Computed values

HSE06 hybrid DFT gives an O vacancy near the interface of HfO2 on Si(001) (2.6 Å into the amorphous HfO2 from interface 2, the lower (001) face of Si against HfO2, at a site bonded to 3 Hf) (remark: one site in one model) a net spin magnetic moment in charge state +2 of 0.00 μB and a shortest Hf-Hf distance across the vacancy in charge state +2 of 3.51 Å.

HSE06 hybrid DFT gives a Ga vacancy near the interface of Al2O3 on GaN(0001) (6.1-Å depth in GaN relative to interface 1, (0001) (Ga-polar) GaN face adjoining Al2O3, bonded to 4 N atoms) (remark: one site in one model; the defect moves or rebonds away from this site) a net spin magnetic moment in charge state +3 of 0.00 μB and a shortest N-N distance across the vacancy in charge state +3 of 1.52 Å.

HSE06 hybrid DFT predicts that a Si dangling-bond center (•Si≡N3) with its Si replaced by Sb near the interface between SiO2 and the underlying Si3N4 (a-Si3N4 side of interface 1, d = 6.8 Å) (remark: one site in one model) has a net spin magnetic moment in charge state -1 of 1 μB, a length of the shortest bond formed by the Sb atom, with N, charge state -1 of 2.099 Å, an IAO-based partial atomic charge on Sb at total charge -1 of 0.85 e and a highest Hirshfeld atomic spin density, on Sb, q = -1 of 0.52 μB.

HSE06 hybrid DFT predicts that a Si dangling bond (backed by three Si, a model of the Pb1 centre) near the interface of SiO2/Si(001) interface (model 4) (depth in Si = 0.8 Å, relative to interface 2) (remark: one site in one model) has a net spin magnetic moment in charge state -1 of 0.00 μB, a length of the shortest bond formed by the Si atom, with Si, in the -1 charge state of 2.389 Å and an IAO-based partial atomic charge on Si at total charge -1 of -0.37 e.